DFT results

When NbTbBa2O6 (I4/m) is calculated with hybrid DFT (HSE06), the calculated energy band gap is 3.35 eV.
We ran HSE12 on AuYSrSe3 (P21/m) and found that its calculated energy band gap is 1.46 eV.
When Cs2HOCl (P21/m) is calculated with DFT (r2SCAN), the calculated energy band gap is 4.20 eV.
When a Mo2W3Nb(101) slab (P4/mmm) (12.0 Å slab) is calculated with DFT-PBEsol, the calculated energy band gap is 0.00 eV.
We ran hybrid DFT (HSE06) on an AuCuLaGe2(100) slab (I-4m2) (6.4 Å slab) and found that its calculated energy band gap is 0.00 eV.
When a sheet of WSTe (Pmma) (2 layers) is calculated with HSE12, the calculated energy band gap is 1.80 eV.
When a PtMo5Nb6(001) slab (Immm) (13.5 Å slab) is calculated with HSE12, the calculated energy band gap is 0.00 eV.
When a PuRb2Cl6(10-10) slab (P-3m1) (6.3 Å slab) is calculated with hybrid DFT (HSE06), the calculated energy band gap is 2.85 eV.
When a Ti3MgO6(11-20) slab (R-3) (7.7 Å slab) is calculated with hybrid DFT (HSE06), the calculated energy band gap is 1.01 eV.
We ran DFT (r2SCAN) on a KCO2H(100) slab (Cmcm) (5.8 Å slab) and found that its calculated energy band gap is 5.28 eV.
When La2Cu4AsP2 (C2221) is calculated with DFT-PBEsol, the calculated energy band gap is 0.00 eV.
We ran hybrid DFT (HSE06) on ZrHf2CN2 (Immm) and found that its calculated energy band gap is 0.00 eV.